DFT results

Calculations on trigonal Ta$_{2}$V$_{2}$CN (space group P$\bar{3}$m1) with HSE06 yield a C$_{33}$ of 505.2 GPa, a C$_{44}$ of 100.4 GPa, a Poisson's ratio (Hill) of 0.278, a longitudinal acoustic velocity (polycrystalline average) of 6.295 km/s, a shear sound speed (polycrystalline) of 3.489 km/s and an elastic Debye temperature θ$_{D}$ of 504.5 K.

With PBEsol, we obtain for trigonal HfTi$_{2}$C$_{2}$N (space group P3m1) a C$_{33}$ of 526.3 GPa, a C$_{44}$ of 208.0 GPa, a Drude ħω_p (rms average over x, y and z) of 5.018 eV, an in-plane Drude plasma frequency of 5.434 eV, a c-axis Drude plasma frequency of 4.060 eV and a (ρλ)_avg over directions of 13.69 10⁻¹⁶ Ω m².

With PBEsol, we obtain for TiV2N (space group P4/nmm) a C$_{33}$ of 380.4 GPa, a C$_{44}$ of 59.49 GPa, a Poisson's ratio (Hill) of 0.330, a longitudinal acoustic velocity (polycrystalline average) of 7.619 km/s, a shear sound speed (polycrystalline) of 3.839 km/s and an elastic Debye temperature θ$_{D}$ of 569.8 K.

Calculations on hexagonal La$_{3}$NiAl$_{5}$ (space group P$\bar{6}$2m) with HSE06 yield a C$_{33}$ of 107.1 GPa, a C$_{44}$ of 68.45 GPa, a Poisson's ratio (Hill) of 0.239, a longitudinal acoustic velocity (polycrystalline average) of 5.051 km/s, a shear sound speed (polycrystalline) of 2.959 km/s and an elastic Debye temperature θ$_{D}$ of 343.9 K.

With PBEsol, we obtain for Sr4ZnAu (space group P4/mmm) a C$_{33}$ of 43.74 GPa, a C$_{44}$ of 0.54 GPa and a Poisson's ratio (Hill) of 0.413.

Calculations on CaPbSeO6 (space group P312) with PBEsol yield a C$_{33}$ of 107.2 GPa, a C$_{44}$ of 37.07 GPa, a Poisson's ratio (Hill) of 0.303, a longitudinal acoustic velocity (polycrystalline average) of 5.136 km/s, a shear sound speed (polycrystalline) of 2.730 km/s and an elastic Debye temperature θ$_{D}$ of 384.5 K.

With PBEsol, we obtain for tetragonal IrNiCuAl$_{3}$ (space group P4mm) a C$_{33}$ of 246.8 GPa, a C$_{44}$ of 122.7 GPa, a Drude ħω_p (rms average over x, y and z) of 4.487 eV, an in-plane Drude plasma frequency of 5.033 eV, a c-axis Drude plasma frequency of 3.119 eV and a (ρλ)_avg over directions of 17.89 10⁻¹⁶ Ω m².

With PBEsol, we obtain for rhombohedral Mg$_{2}$RuGa$_{3}$ (space group R$\bar{3}$m) a C$_{33}$ of 243.6 GPa, a C$_{44}$ of 74.81 GPa, a Drude ħω_p (rms average over x, y and z) of 4.327 eV, an in-plane Drude plasma frequency of 4.509 eV, a c-axis Drude plasma frequency of 3.939 eV and a (ρλ)_avg over directions of 15.90 10⁻¹⁶ Ω m².

Calculations on AuInGe2O6 (space group R3) with PBEsol yield a C$_{33}$ of 222.9 GPa, a C$_{44}$ of 57.27 GPa, a Poisson's ratio (Hill) of 0.314, a longitudinal acoustic velocity (polycrystalline average) of 5.419 km/s, a shear sound speed (polycrystalline) of 2.822 km/s and an elastic Debye temperature θ$_{D}$ of 425.4 K.

Calculations on rhombohedral BaSnTe$_{2}$ (space group R$\bar{3}$m) with PBEsol yield a C$_{33}$ of 58.80 GPa, a C$_{44}$ of 34.73 GPa, a Poisson's ratio (Hill) of 0.276, a longitudinal acoustic velocity (polycrystalline average) of 3.349 km/s, a shear sound speed (polycrystalline) of 1.862 km/s and an elastic Debye temperature θ$_{D}$ of 185.9 K.

With HSEsol, we obtain for WPtAg (space group P4/nmm) a C$_{33}$ of 294.3 GPa, a C$_{44}$ of 71.34 GPa, a Poisson's ratio (Hill) of 0.338, a longitudinal acoustic velocity (polycrystalline average) of 4.290 km/s, a shear sound speed (polycrystalline) of 2.123 km/s and an elastic Debye temperature θ$_{D}$ of 284.2 K.

Calculations on tetragonal TaNbW$_{6}$ (space group P4/mmm) with PBEsol yield a C$_{33}$ of 486.3 GPa, a C$_{44}$ of 119.4 GPa, a Poisson's ratio (Hill) of 0.307, a longitudinal acoustic velocity (polycrystalline average) of 5.104 km/s, a shear sound speed (polycrystalline) of 2.692 km/s and an elastic Debye temperature θ$_{D}$ of 355.3 K.

With PBEsol, we obtain for tetragonal Ta$_{2}$W$_{3}$IrAl$_{2}$ (space group P4mm) a C$_{33}$ of 381.8 GPa, a C$_{44}$ of 89.47 GPa and a Poisson's ratio (Hill) of 0.364.

When BaTiO3 (P4mm) at ambient pressure is measured, the Poisson's ratio is 0.3 (ceramic, poled, 5.55 g/cm3), the longitudinal speed of sound is 5470 m/s (298 K, poled ceramic, along poling axis, constant D (piezoelectrically stiffened)) and the transverse speed of sound is 2.9 km/s. With PBEsol, we obtain for rhombohedral barium titanate (space group R3m) (at 8 GPa) a C$_{33}$ of 352.3 GPa, a C$_{44}$ of 80.93 GPa, a Poisson's ratio (Hill) of 0.276, a longitudinal acoustic velocity (polycrystalline average) of 7.011 km/s, a shear sound speed (polycrystalline) of 3.901 km/s and an elastic Debye temperature θ$_{D}$ of 564.3 K.

Calculations on LaRu2GeAs (space group I4mm) with PBEsol yield a C$_{33}$ of 185.2 GPa, a C$_{44}$ of 74.97 GPa, a Drude ħω_p (rms average over x, y and z) of 3.956 eV, an in-plane Drude plasma frequency of 3.033 eV, a c-axis Drude plasma frequency of 5.344 eV and a (ρλ)_avg over directions of 16.09 10⁻¹⁶ Ω m².

Calculations on trigonal HfPt$_{2}$O$_{6}$ (space group P$\bar{3}$1m) with PBEsol yield a C$_{33}$ of 215.5 GPa, a C$_{44}$ of 138.2 GPa, a Poisson's ratio (Hill) of 0.316, a longitudinal acoustic velocity (polycrystalline average) of 5.675 km/s, a shear sound speed (polycrystalline) of 2.944 km/s and an elastic Debye temperature θ$_{D}$ of 437.6 K.

Calculations on rhombohedral WAu$_{4}$ (space group R$\bar{3}$m) with PBEsol yield a C$_{33}$ of 273.4 GPa, a C$_{44}$ of 31.95 GPa, a Poisson's ratio (Hill) of 0.440, a longitudinal acoustic velocity (polycrystalline average) of 3.477 km/s, a shear sound speed (polycrystalline) of 1.143 km/s and an elastic Debye temperature θ$_{D}$ of 151.6 K.

Calculations on tetragonal CsCuC$_{2}$ (space group P4/mmm) with SG4 yield a C$_{33}$ of 280.5 GPa, a C$_{44}$ of 0.89 GPa and a Poisson's ratio (Hill) of 0.305.

With PBEsol, we obtain for BaSrAg (space group I4mm) a C$_{33}$ of 30.29 GPa, a C$_{44}$ of 10.55 GPa, a Drude ħω_p (rms average over x, y and z) of 3.448 eV, an in-plane Drude plasma frequency of 3.456 eV, a c-axis Drude plasma frequency of 3.431 eV and a (ρλ)_avg over directions of 17.33 10⁻¹⁶ Ω m².

Calculations on tetragonal SrMgAu$_{2}$Sn (space group I$\bar{4}$m2) with HSE06 yield a C$_{33}$ of 88.99 GPa, a C$_{44}$ of 22.83 GPa, a Poisson's ratio (Hill) of 0.348, a longitudinal acoustic velocity (polycrystalline average) of 3.272 km/s, a shear sound speed (polycrystalline) of 1.579 km/s and an elastic Debye temperature θ$_{D}$ of 182.0 K.

With PBEsol, we obtain for tetragonal TiV$_{2}$Ga$_{4}$ (space group I4/mmm) a C$_{33}$ of 257.4 GPa, a C$_{44}$ of 95.19 GPa, a Poisson's ratio (Hill) of 0.227, a longitudinal acoustic velocity (polycrystalline average) of 6.239 km/s, a shear sound speed (polycrystalline) of 3.707 km/s and an elastic Debye temperature θ$_{D}$ of 501.9 K.

Calculations on tetragonal LiZrBi (space group P4/nmm) with HSE06 yield a C$_{33}$ of 71.63 GPa, a C$_{44}$ of 5.61 GPa, a Poisson's ratio (Hill) of 0.349, a longitudinal acoustic velocity (polycrystalline average) of 2.819 km/s, a shear sound speed (polycrystalline) of 1.357 km/s and an elastic Debye temperature θ$_{D}$ of 155.9 K.

With HSE06, we obtain for tetragonal Au$_{2}$MgZn (space group P4/mmm) a C$_{33}$ of 121.1 GPa, a C$_{44}$ of 57.43 GPa and a Poisson's ratio (Hill) of 0.351.

With PBEsol, we obtain for hexagonal Mg$_{4}$IrPtAl$_{2}$ (space group P$\bar{6}$m2) a C$_{33}$ of 122.5 GPa, a C$_{44}$ of 49.60 GPa, a Poisson's ratio (Hill) of 0.292, a longitudinal acoustic velocity (polycrystalline average) of 5.011 km/s, a shear sound speed (polycrystalline) of 2.718 km/s and an elastic Debye temperature θ$_{D}$ of 348.0 K.

With vdW-DF2, we obtain for LuIn2Al (space group P4/mmm) a C$_{33}$ of 65.89 GPa, a C$_{44}$ of 18.93 GPa, a Poisson's ratio (Hill) of 0.310, a longitudinal acoustic velocity (polycrystalline average) of 3.071 km/s, a shear sound speed (polycrystalline) of 1.612 km/s and an elastic Debye temperature θ$_{D}$ of 184.2 K.

With r2SCAN, we obtain for trigonal ScZr$_{2}$N$_{3}$ (space group P$\bar{3}$m1) a C$_{33}$ of 449.2 GPa, a C$_{44}$ of 178.2 GPa, a Poisson's ratio (Hill) of 0.221, a longitudinal acoustic velocity (polycrystalline average) of 8.623 km/s, a shear sound speed (polycrystalline) of 5.162 km/s and an elastic Debye temperature θ$_{D}$ of 746.4 K.

With PBEsol, we obtain for tetragonal PtNi$_{2}$Si (space group I4/mcm) a C$_{33}$ of 375.7 GPa, a C$_{44}$ of 103.0 GPa, a Poisson's ratio (Hill) of 0.329, a longitudinal acoustic velocity (polycrystalline average) of 5.500 km/s, a shear sound speed (polycrystalline) of 2.779 km/s and an elastic Debye temperature θ$_{D}$ of 406.8 K.

With PBEsol, we obtain for rhombohedral cesium bifluoride (space group R$\bar{3}$m) a C$_{33}$ of 25.15 GPa, a C$_{44}$ of 1.01 GPa and a Poisson's ratio (Hill) of 0.428.

With SOGGA, we obtain for tetragonal CaPd$_{2}$Ag$_{4}$ (space group I4/mmm) a C$_{33}$ of 202.2 GPa, a C$_{44}$ of 29.56 GPa, a Poisson's ratio (Hill) of 0.358, a longitudinal acoustic velocity (polycrystalline average) of 4.172 km/s, a shear sound speed (polycrystalline) of 1.962 km/s and an elastic Debye temperature θ$_{D}$ of 252.2 K.

Calculations on hexagonal Hf$_{3}$NbC$_{2}$N$_{2}$ (space group P$\bar{6}$m2) with PBEsol yield a C$_{33}$ of 585.2 GPa, a C$_{44}$ of 127.9 GPa, a Poisson's ratio (Hill) of 0.245, a longitudinal acoustic velocity (polycrystalline average) of 6.305 km/s, a shear sound speed (polycrystalline) of 3.664 km/s and an elastic Debye temperature θ$_{D}$ of 535.0 K.

Calculations on trigonal Sn$_{4}$ZrS$_{9}$Te (space group P3m1) with rVV10 yield a C$_{33}$ of 34.82 GPa, a C$_{44}$ of 8.36 GPa and a Poisson's ratio (Hill) of 0.276.

With PBEsol, we obtain for tetragonal YFe$_{2}$Ga$_{2}$C (space group P4/mmm) a C$_{33}$ of 253.2 GPa, a C$_{44}$ of 106.7 GPa, a Poisson's ratio (Hill) of 0.223, a longitudinal acoustic velocity (polycrystalline average) of 6.632 km/s, a shear sound speed (polycrystalline) of 3.960 km/s and an elastic Debye temperature θ$_{D}$ of 552.3 K.